DFT results

1. DMAC on H-capped Si(110) (one H per top Si), coverage 0.80 per nm², intact: CCSD(T)-corrected RPA+rSE//r2SCAN+rVV10 (remark: not checked against measurements; counts from the monomer, though the vapour can be largely dimers) binding energy to the surface (negative if bound) -0.45 eV
2. α-Al2O3, fluorine atom occupying an oxygen lattice site, charge -1, F relaxed off the site, like an interstitial beside a vacancy, no free-carrier scattering, averaged over directions: r2SCAN + T-matrix and Boltzmann transport (remark: this method missed its lab check on dopants that give free carriers; the defect's scattering is probably a little low) concentration of defects at which the phonon thermal conductivity at 300 K falls by 10% 1.7e+19 per cm³, concentration of defects at which the phonon thermal conductivity at 300 K falls by 50% 2.4e+20 per cm³
3. NH2/NH-terminated β-Si3N4(0001) with 6.0 NH2 nm⁻² and 6.0 NH nm⁻², adsorbed product of the step N-H* + ZrCl4 → N-ZrCl3* + HCl, coverage 0.67 per nm²: r2SCAN on r2SCAN+rVV10 geometries (remark: the product may have lower forms) E_vac(with adsorbate) − E_vac(without adsorbate) 1.68 eV
4. AlN, zirconium atom occupying an aluminum lattice site, net spin 1 μB at charge 0 and 2 μB at charge -1: HISS + one-dimensional multiphonon theory with HSE06 coupling (remark: depends on where the coupling is taken; such values missed their lab check badly, and real capture can be far faster) electron capture cross section by direct multiphonon emission at 300 K for the defect in charge state 0 8.8e-18 cm²
5. Ta2O5 in non-crystalline form, reaction Ta-O + H2 → Ta-H + H-O of one molecule with one Ta-O bond, at one 1.95 Å bond picked as typical, with the attacked Ta bonded to 6 O, and the leaving O to 2 Ta at an angle of 145° to the bond: r2SCAN+rVV10 (remark: a learned potential made the glass; other bonds change too; reducing the cations instead may be far more favourable; the attacked bond doesn't fully break) ZPE correction to the reaction energy (from the gas-phase molecule and pristine glass) 0.27 eV
6. gas-phase dissociative ionization e⁻ + PhNMe2 → C8H10N⁺ (SMILES [CH2]N(C)c1ccccc1) + H + 2 e⁻, parent molecule: N,N-dimethylaniline: ωB97M-V//ωB97X-D3(BJ) thermochemical threshold at 0 K 9.39 eV
7. H substituting for S in free-standing monolayer 1T-ZrS2: r2SCAN+rVV10 + SOC (remark: a shallow level, mostly set by the cell's size; depends on the cell's size; such values missed their lab check) (0/+) defect level above the top of the valence band 1.29 eV, (0/+) defect level below the bottom of the conduction band 0.20 eV, absolute (+1/0) transition level (vacuum level = 0) -5.46 eV
8. reactant complex of the gas-phase oxidative addition RhCp(CO) + CH3CH2I → Rh(C2H5)CpI(CO), singlet: r2SCAN-D4//ωB97X-D3(BJ) (remark: not checked against measurements) enthalpy relative to the separated reactants at 298 K -131.5 kJ/mol
9. am-InGaZnO4, O atom (bonded to 1 In and 2 Ga; 3.38 Å from the defect) at an O vacancy (charge 0; the missing O was bonded to 1 In, 1 Ga and 1 Zn; nearest metals In at 1.6 Å, Ga at 1.6 Å, Zn at 2.7 Å, Zn at 3.1 Å and Ga at 3.4 Å): HSE06 on r2SCAN geometries (remark: such values missed their lab check; a learned potential made the glass; the sign means little, as η is near 1) C_Q (e²qQ/h) of ¹⁷O 4.62 MHz
10. SiFI3* dissociation into SiI3* and F* on the Si-terminated C49-TiSi2(021) surface (a < c < b): rev-vdW-DF2 (remark: this method missed its lab check; the path may rise further; only an estimate, as no saddle converged; the top lies below the separated reactants or products) activation energy from the adsorbed reactant -0.05 eV, ETS relative to the gas-phase reactant -0.63 eV
11. clean W(110), Cl atom (bonded to 3 W of the surface) of the adsorbed product of the step SiH2Cl2 → SiH2Cl* + Cl*, coverage 0.88 per nm²: PBEsol ΔSCF on r2SCAN+rVV10 geometries (remark: its lab check passed, but had no case like this; the product may have lower forms) Cl 2p3/2 BE (vs. EF, one-point calibration to experiment) 199.69 eV
12. bixbyite In2O3, iron interstitial, charge +2, 4 unpaired electrons, no free-carrier scattering, 1e20 defects/cm³: HSE06 (partly with r2SCAN force constants) + T-matrix and Boltzmann transport (remark: the same calculation in r2SCAN missed its lab check on dopants that give free carriers; the defect's scattering is probably a little low; leaves out scattering by the defect's spin or reorientation; rough, as an atom is too loosely held to be harmonic; rough, as it relaxed to another structure than r2SCAN's; that move may be an artifact of one k-point) avg. phonon-defect relaxation rate 1/τ_def (f = 0.5 THz) 0.33 ns⁻¹, avg. phonon-defect relaxation rate 1/τ_def (f = 1 THz) 10 ns⁻¹, avg. phonon-defect relaxation rate 1/τ_def (f = 1.5 THz) 110 ns⁻¹, avg. phonon-defect relaxation rate 1/τ_def (f = 2 THz) 170 ns⁻¹, avg. phonon-defect relaxation rate 1/τ_def (f = 3 THz) 130 ns⁻¹, avg. phonon-defect relaxation rate 1/τ_def (f = 4 THz) 120 ns⁻¹